TiTaNb₂Co₈ (#156), Fe at the Co position (Fe_Co) (site 4 of 4), 1 out of 24 | r2SCAN+rVV10 (remark: doubtful: it includes the strain energy of another functional's geometry) | substitutional energy 0.01 eV
orthorhombic Ba2SiO4 (Pnma), Lu substituting for Ba (7-fold site), 1 in 8 | MACE-MPA-0 (machine-learned potential) | substitutional energy -0.56 eV
Pd₆AuAg (#123), Cu at the Pd position (Cu_Pd) (next to 4 Ag and 8 Pd), 1 out of 24 | DFT (r2SCAN) | substitutional energy -0.08 eV
SnGe₉Si₂ (#8), Bi at the Ge position (Bi_Ge) (site 4 of 9), 1 out of 27 | hybrid DFT (HSE06) (remark: doubtful: it includes the strain energy of another functional's geometry) | substitutional energy 1.56 eV
VPd₅As (#123), Ag at the Pd position (Ag_Pd) (11-fold site), 1 out of 20 | DFT-PBEsol | substitutional energy 1.16 eV
NaZr₂VF₁₁ (#12), S at the F position (S_F) (site 4 of 5), 1 out of 22 | r2SCAN+rVV10 | substitutional energy 4.02 eV
Co₂NiAgAl₄ (#12), Zn at the Co position (Zn_Co), 1 out of 8 | DFT (r2SCAN) | substitutional energy 0.58 eV
V₃B₂ (#127), Li at the vanadium position (Li_V) (12-fold site), 1 out of 18 | hybrid DFT (HSE06) (remark: doubtful: it includes the strain energy of another functional's geometry) | substitutional energy 2.60 eV
Bi8Te3 (C2/m), Sn substituting for Bi (site 4 of 4), 1 in 24 | r2SCAN+rVV10 (remark: doubtful) | substitutional energy 0.43 eV
Mg₅Pd₄Sn (#123), In at the Mg position (In_Mg) (site 3 of 3), 1 out of 20 | rev-vdW-DF2 (remark: doubtful: it includes the strain energy of another functional's geometry) | substitutional energy 0.55 eV
Pt₃In₂ (#194), Ga at the Pt position (Ga_Pt), 1 out of 24 | DFT-PBEsol | substitutional energy 0.43 eV
Ag₅Al₇ (#6), Pt at the Ag position (Pt_Ag) (site 4 of 5), 1 out of 10 | SevenNet-0 (machine-learned potential) | substitutional energy -2.20 eV